single Nb atom on freestanding pristine monolayer 1T-TiS₂, adsorption site, 48-atom periodic sheet by r2SCAN+rVV10 => work function of the face carrying the atom 5.10 eV
organosilica glass (SiCOH) with Si:CH3 = 3:2 (model composition Si₂₇C₁₈O₄₅H₅₄), one HCl molecule by transition-state theory on PBE0-D3(BJ) on r2SCAN+rVV10 geometries (remark: not checked against measurements; the glass is a bond-switching model; may hold only below about 10^5 Pa; uncertain by an order of magnitude or more; a real film may be far more permeable; in some cells one of the path's saddles is unconfirmed, so the barrier may be too low, or a lower path may be missing, or the top is approximate, as no saddle converged, or what the saddle joins is unconfirmed) => 5-cell median of log₁₀ permeability at 25 °C in the dilute limit, with permeability in mol·m/(m²·s·Pa) -16.2
addition reaction MoO₂Br₂ + N₂H₄ → MoO(NH₂NH)(OH)Br₂ in the gas phase by transition-state theory with Eckart tunneling on ωB97M-V//ωB97X-D3(BJ) (remark: not checked against measurements; may be far slower at low pressure) => log10 of the reaction efficiency k/k_coll at 100 °C in the high-pressure limit -14.0, log10 of the reaction efficiency k/k_coll at 200 °C in the high-pressure limit -12.5, log10 of the reaction efficiency k/k_coll at 300 °C in the high-pressure limit -11.3, log10 of the reaction efficiency k/k_coll at 400 °C in the high-pressure limit -10.5
Ru(0001), with a quarter layer of O in hcp hollows (2×2), surface Ru atom (bonded to O and 9 Ru, and to Cl of the adsorbate; 1.1 Å below the adsorbate-free surface's top heavy atom; one of 4 alike) beside reacted PCl3 (split into ClP (on O and Ru) and 2 × Cl (on Ru)), coverage 0.99 per nm² by PBEsol ΔSCF on r2SCAN+rVV10 geometries (remark: its lab check passed, but had no case like this; other products may be lower) => BE(Ru 3d5/2) relative to the Fermi edge with single-line experimental calibration 280.12 eV, XPS chemical shift of Ru 3d5/2 from the substrate component 0.13 eV
the reaction CH3C* → CH2C* + H* on Mo/Si-terminated tetragonal MoSi2(110) by harmonic transition-state theory on optB88-vdW//rev-vdW-DF2 (remark: the same calculation in rev-vdW-DF2 missed its lab check on barriers) => decadic logarithm of the forward rate coefficient in s⁻¹ at 200 °C 6.6, decadic logarithm of the forward rate coefficient in s⁻¹ at 300 °C 7.5, decadic logarithm of the forward rate coefficient in s⁻¹ at 400 °C 8.2, lg(k_rev/s⁻¹) at 300 °C, site-normalised, unit coverages 10.0
reaction Ta(N(CH3)2)2* → Ta(CH3NCH2)(N(CH3)2)* + H* on Si-terminated TaSi2(10-12) by RPBE//rev-vdW-DF2 (remark: the barrier may be too low, as DFT didn't follow the whole path) => forward barrier E_a,fwd, referenced to the adsorbed reactant 1.36 eV
SiH₃SiH₂SiH₂ adsorbed on silicon-terminated CoSi₂(111) after deposition of 16.1 at./nm² of silicon, lateral cell area: 1.12 nm² by rev-vdW-DF2 (remark: this method missed its lab check on clean surfaces; a pose with a barely broken bond is lower; an adsorbed state may be short-lived) => ΔE_ads relative to the clean surface (positive = weaker adsorption) 0.17 eV
N on O's site in amorphous In-Ga oxide (In:Ga = 3:1), at an O site originally bonded to In at 2.15 Å, In at 2.16 Å, In at 2.17 Å, In at 2.21 Å by HSE06 (relaxed in HSE06) (remark: a learned potential made the glass; not checked against measurements, and a related check on crystals missed; one site in one model) => transition level ε(0/-) measured down from the CBM 1.25 eV, transition level ε(0/-) measured from the VBM 0.99 eV
isolated W atom on Cu(111) precovered with 1/4 monolayer of S by r2SCAN+rVV10 (remark: not checked against measurements; the added element's arrangement is assumed) => adatom migration barrier for hopping in the most favourable direction 1.799 eV
cubic indium(III) oxide, Fe substitutional on In, charge +1, spin 2, on the In site with 6 O at a mean 2.19 Å, about C2 symmetry, nucleus: O with 1 Fe at 2.03 Å and 3 In at 2.17 to 2.24 Å, 2.03 Å from the atom with the most spin, mean of 2 alike by HSE06 => ¹⁷O Fermi contact term -4.48 MHz, A_dip(¹⁷O) (A∥ = A_iso + 2A_dip) 0.77 MHz, quadrupolar coupling constant χ of oxygen-17 -2.85 MHz, quadrupole asymmetry parameter 0.16, spin density integrated over the atom's Voronoi cell -0.015 electrons, l = 0 projected spin population in the atom's PAW sphere 0.002 electrons
gas-phase dipolar dissociation e⁻ + ZnS → Zn⁺ + S⁻ + e⁻ by B2GP-PLYP-D3(BJ)//ωB97X-D3(BJ) (remark: not checked against measurements) => thermodynamic threshold energy at 0 K 8.63 eV
LuCu5 in F-43m, r2SCAN structure by LAK => ⟨v_F⟩ 4.45 ×10⁵ m/s
Si-Si bond cleavage in Si(SiH₃)(OH)F-SiH₃ (a cluster model of silicon) by HF₂⁻ in aqueous solution, 1 M etchant, 3 more waters treated explicitly, associative channel by ωB97M-V/SMD//B3LYP-D4 (remark: this method missed its lab check) => ΔE_el(separated reactants → product complex) -193.9 kJ mol⁻¹
β-Si3N4(0001) with 6.0 OH and 6.0 NH per nm², reaction O-H* + HfCpCl3 → O-Hf(C5H5)Cl2* + HCl (HfCpCl3 = trichloro(cyclopentadienyl)hafnium), 1.50 nm² cell, gas at 10 Pa by transition-state theory on rev-vdW-DF2//r2SCAN+rVV10 (remark: this method missed its lab check on sticking probabilities; the slab has a lower form) => log k_b (base 10, backward reaction, s⁻¹) at 250 °C 12.2, base-10 logarithm of the reactive sticking coefficient, 250 °C -6.2
non-crystalline Al₂O₃ with 7.2 surface OH groups per square nanometer, reaction [C2H3O2]* + Mo(MeCp)(CO)2(NO) → [C2H3O2]Mo(MeCp)(CO)(NO)* + CO (Mo(MeCp)(CO)2(NO) = dicarbonyl(methylcyclopentadienyl)(nitrosyl)molybdenum) at a full inhibitor layer of acetic acid (bound by AcOH + OH* → C2H3O2* + H2O; 5.4 per nm²), slab cell with a surface area of 1.11 nm² by HSE06-D3(BJ)//r2SCAN+rVV10 (remark: not checked against measurements; one patch of a glass that a learned potential made; the reference layer relaxed to a lower form; the slab has a lower form) => energy change of reaction from isolated reactants to adsorbed products 0.68 eV, reaction energy including product desorption, relative to the separated reactants 0.76 eV
In-Ga-Zn oxide (amorphous, 4:2:3 metal atomic ratio), O atom (bonded to 1 In and 3 Zn; 3.53 Å from the defect) at interstitial H (charge -1; as a hydroxyl; nearest metals In at 2.6 Å, In at 2.7 Å, In at 2.8 Å, In at 2.8 Å and Zn at 3.1 Å) by r2SCAN (remark: not checked against measurements; a learned potential made the glass; it may ionize in a larger cell; metals trap two of the electrons, and in HSE06 such forms are almost never as stable as charge +1; includes a lasting rearrangement of the glass; without the cell's charged background, about 0.2 eV higher per unit of positive charge; with the core hole its sign may differ) => initial-state O 1s binding energy relative to the average for oxygen in the defect-free film -0.31 eV, initial-state O 1s core-level shift (CLS) from the same atom's binding energy in the pristine structure -0.83 eV
rutile-phase TiO₂ containing 2 Ga in place of Ti and 1 vacant O site per 8 formula units, film orientation: (101), in-plane lattice: clamped to MoO₂, space group: P1, configuration: lowest in energy found by DD-PBE0 on r2SCAN+rVV10 geometries (remark: not checked against measurements; for one orientation of the dopants) => computed bandgap 3.8 eV
monoclinic zirconium dioxide in P2₁/c, H interstitial defect, charge 0, spin 1/2, about C1 symmetry, nucleus: Zr with 7 O at 2.13 to 2.26 Å and 1 H at 2.36 Å, with the most spin by HSE06 (remark: hardly checked against measurements for such a metal; this charge is never the stable one; the orbital term is left out, and may be large; the isotropic part lacks core polarization) => Zr-91 spin-dipolar hyperfine constant A_dip (A∥ = A_iso + 2A_dip) -11.1 MHz
(100) HfF₄ surface, reaction Hf* + F* + SiI4(g) → HfI* + SiFI3(g) at a top Hf atom (originally bonded to 6 F), A = 1.52 nm² per surface cell by RPBE//r2SCAN+rVV10 (remark: not checked against measurements) => ligand uptake energy (negative = exothermic) 0.11 eV
CH₂NCH on Al/Ir-terminated IrAl(110) by RPBE//rev-vdW-DF2 (remark: the same calculation in rev-vdW-DF2 missed its lab check) => formation energy referenced to gas-phase CH₄, NH₃ and H₂ 3.64 eV
amorphous SiO2, reaction Si-O + H2 → Si-H + H-O of one molecule with one Si-O bond, at one 1.62 Å bond picked for a low transition state, with the attacked Si bonded to 4 O, and the leaving O to 2 Si at an angle of 132° to the bond by r2SCAN+rVV10 (remark: barely checked against measurements; a learned potential made the glass; probably about 0.2 eV too low, to judge by coupled cluster on molecules) => E_TS (vs. free gas + empty glass) 2.05 eV, ΔE‡ relative to the molecule's lowest minimum beside the bond 2.16 eV
the 180° domain wall on (21-30) in wurtzite Al0.667Y0.333N, an IDB* with a kink every 2½ cells, whose step moves those kinks, one random arrangement of 216 sites by LDA on r2SCAN+rVV10 geometries (remark: not checked against measurements) => σ_DW 211 mJ/m²
rhodium metal (Rh) in Fm3̄m, extrinsic stacking fault on (111) by r2SCAN (remark: rough) => excess volume per unit fault area, ΔV/A 0.00 Å
the gas-phase reaction BMe2(NHiPr) → BMe2(NH2) + propene by PBE0-D3(BJ) (remark: not checked against measurements) => one-step activation enthalpy at 298 K 341.1 kJ mol⁻¹, entropy change from reactants to transition state at 298 K and 1 bar, one step 13 J/(mol K)